DFT results

the transition state of the gas-phase oxidative addition Ru(cod)(CO)2 + SiH2Cl2 → Ru(SiH2Cl)(cod)Cl(CO)2, singlet path; cod: 1,5-cyclooctadiene by ωB97X-D3(BJ) -> magnitude of the imaginary frequency 112 cm-1, total Hirshfeld charge on the first reactant's atoms 0.21 e
gas-phase ligand-exchange TS for SiF3CH2CH3 + Zn(C2H5)2 → SiF2(CH2CH3)2 + Zn(C2H5)F, singlet path by ωB97X-D3(BJ) -> magnitude of the imaginary frequency 155 cm-1, total Hirshfeld charge on the first reactant's atoms -0.18 e
the transition state of the gas-phase ligand exchange SiBr4 + In(CH3)3 → SiBr3CH3 + In(CH3)2Br, singlet path by ωB97X-D3(BJ) -> magnitude of the imaginary frequency 236 cm-1, total Hirshfeld charge on the first reactant's atoms 0.00 e
transition state of the gas-phase ligand exchange Mo((CH3)3CN)2(N(CH3)2)2 + AlH3 → MoH((CH3)3CN)2(N(CH3)2) + AlH2(N(CH3)2), singlet path, step 2 of 2 by ωB97X-V -> magnitude of the imaginary frequency 228 cm-1, Mo-Al distance (additional bond between the two reactants) 2.81 Å, Mo-Al Mayer bond order (additional bond between the two reactants) 0.26, N-Al distance (additional bond between the two reactants) 2.56 Å, N-Al Mayer bond order (additional bond between the two reactants) 0.20, total Hirshfeld charge on the first reactant's atoms 0.10 e
transition state of the gas-phase protolysis Pt(MeCp)(CH3)Cl2 + HCl → Pt(MeCp)Cl3 + CH4, singlet path, step 1 of 2 by ωB97X-D3(BJ) -> magnitude of the imaginary frequency 310 cm-1, Pt-H distance (additional bond between the two reactants) 1.99 Å, Pt-H Mayer bond order (additional bond between the two reactants) 0.15, total Hirshfeld charge on the first reactant's atoms 0.51 e
saddle point of the gas-phase protolysis reaction SiH3N(CH3)2 + CH3SH → SiH2(N(CH3)2)(SCH3) + H2, singlet path by ωB97X-D3(BJ) -> magnitude of the imaginary frequency 1024 cm-1, Si-H distance (additional bond between the two reactants) 1.83 Å, Si-H Mayer bond order (additional bond between the two reactants) 0.19, total Hirshfeld charge on the first reactant's atoms 0.10 e
transition state of the gas-phase reaction HfCpCl3 + Si(NH2)(OSiH3)3 → Hf(NHSi(OSiH3)3)CpCl2 + HCl, singlet path; second reactant: a molecular model of an amino group on oxide; surface modeled: silicon oxynitride by ωB97X-D3(BJ) (remark: another of the model's groups binds in the highest saddle, which may lie too low) -> magnitude of the imaginary frequency 32 cm-1, Hf-O distance (additional bond between the two reactants) 2.32 Å, Hf-O Mayer bond order (additional bond between the two reactants) 0.30, total Hirshfeld charge on the first reactant's atoms 0.06 e
abstraction TS for SiCl(CH3)3(g) + SiCl3(g) → Si(CH3)3(g) + SiCl4(g), doublet path by ωB97X-D3(BJ) -> magnitude of the imaginary frequency 111 cm-1, Si-Si distance (additional bond between the two reactants) 2.61 Å, Si-Si Mayer bond order (additional bond between the two reactants) 0.50, total Hirshfeld charge on the first reactant's atoms 0.11 e, net spin population on the first reactant's atoms 0.60
transition state in the aqueous cleavage of the Nb-N bond of NbO(OH)2-NHNbO(OH)2 (a cluster model of the oxidised surface of a nitride of Nb) by water, 3 further explicit waters, in pure water, hydrolysis; at this point: Nb-N breaks by B3LYP-D4/C-PCM -> magnitude of the imaginary frequency 42 cm-1
gas-phase ligand-exchange TS for WO(CH3)F3 + Al(CH3)3 → WO(CH3)2F2 + Al(CH3)2F, singlet path by ωB97X-V -> magnitude of the imaginary frequency 61 cm-1, total Hirshfeld charge on the first reactant's atoms -0.12 e
saddle point for the gas-phase Al(C2H5)3 + O → Al(C2H4)(C2H5)2 + OH abstraction reaction, triplet path by ωB97X-D3(BJ) -> magnitude of the imaginary frequency 1622 cm-1, Al-O distance (additional bond between the two reactants) 1.77 Å, Al-O Mayer bond order (additional bond between the two reactants) 1.01, C-O distance (additional bond between the two reactants) 2.39 Å, C-O Mayer bond order (additional bond between the two reactants) 0.12, total Hirshfeld charge on the first reactant's atoms 0.34 e
abstraction TS for Ga(C2H5)3(g) + CH3(g) → Ga(CH3CH)(C2H5)2(g) + CH4(g), doublet path by ωB97X-D3(BJ) -> magnitude of the imaginary frequency 1564 cm-1, total Hirshfeld charge on the first reactant's atoms 0.02 e, net spin population on the first reactant's atoms 0.45
the transition state of the gas-phase ligand exchange TaF5 + GeH4 → TaHF4 + GeH3F, singlet path by ωB97X-D3(BJ) -> magnitude of the imaginary frequency 238 cm-1, Ta-Ge distance (additional bond between the two reactants) 3.18 Å, Ta-Ge Mayer bond order (additional bond between the two reactants) 0.16, total Hirshfeld charge on the first reactant's atoms -0.15 e